Computed values

| crystal | space group | system | theory | cell volume per atom [Å^3/atom] |
|---|---|---|---|---|
| Sr2Pd3CuBi4 | P-4m2 | - | r2SCAN | 25.4 |
| WMoIrCu | Pmm2 | -1% uniaxial strain along [010] | PBEsol | 14.1 |
| MgZn3Se4 | P-4m2 | - | r2SCAN | 23.5 |
| Ni2IrPtCu2Al2 | P-4m2 | - | SG4 | 12.5 |
| Mg2Cd5Se2Te5 | R3m | - | r2SCAN | 32.7 |
| YB6 | Pm-3m | - | HSE06 | 9.7 |
| RuCu3Al6 | P3m1 | - | SevenNet-0 (machine-learned potential) | 15.2 |
| ordered VSi0.5Ge0.5 | Pmc21 | - | PBEsol | 13.6 |